Simulation summary

We ran ωB97M-V//ωB97X-D3(BJ) on gaseous Ru(CO)(tBu-dad) (name: carbonyl(1,4-di-tert-butyl-1,4-diazabutadiene)ruthenium) (remark: a ground state's spin is unsure) and found that its GS spin multiplicity is 1. We ran ωB97M-V//ωB97X-D3(BJ) on gaseous SMe⁺ (rearranged, cation of: methanethiyl radical) and found that its GS spin multiplicity is 1. When gaseous Ru(NH2NH)(OH)F4 is calculated with ωB97M-V//ωB97X-D3(BJ) (remark: spin-contaminated), the GS spin multiplicity is 3. When gaseous CoF(iPr-amd)⁻ (anion of: (N,N'-diisopropylacetamidinato)fluorocobalt) is calculated with ωB97M-V//ωB97X-D3(BJ), the GS spin multiplicity is 3. We ran ωB97M-V//ωB97X-D3(BJ) on gaseous Mo(SiH2Br)Br3 and found that its GS spin multiplicity is 3. When gaseous Mo(PH3)⁻ (in loosely held pieces, anion of: (phosphine)molybdenum) is calculated with ωB97M-V//ωB97X-D3(BJ), the GS spin multiplicity is 6. When gaseous Mo(CO)5(NMe3)⁻ (in loosely held pieces, anion of: pentacarbonyl(trimethylamine)molybdenum) is calculated with ωB97M-V//ωB97X-D3(BJ), the GS spin multiplicity is 2. When gaseous WClF4 is calculated with ωB97M-V//ωB97X-D3(BJ), the GS spin multiplicity is 2. We ran ωB97M-V//ωB97X-D3(BJ) on gaseous Cu(SiCl3)(dmap) (dmap: 1-dimethylamino-2-propoxide) and found that its GS spin multiplicity is 2. We ran ωB97M-V//ωB97X-D3(BJ) on gaseous MoCl4(thf)2 (name: tetrachlorobis(tetrahydrofuran)molybdenum) and found that its GS spin multiplicity is 3. We ran ωB97M-V//ωB97X-D3(BJ) on gaseous RhF4I2 (remark: a species has a lower, rearranged form) and found that its GS spin multiplicity is 4. We ran ωB97M-V//ωB97X-D3(BJ) on gaseous W(CO)4(PMe3)⁻ (anion of: tetracarbonyl(trimethylphosphine)tungsten) and found that its GS spin multiplicity is 2. When gaseous MoCl(NCMe)⁻ (rearranged, anion of: (acetonitrile)chloromolybdenum) is calculated with ωB97M-V//ωB97X-D3(BJ), the GS spin multiplicity is 5. We ran ωB97M-V//ωB97X-D3(BJ) on gaseous RuO(OOH)F3 and found that its GS spin multiplicity is 1.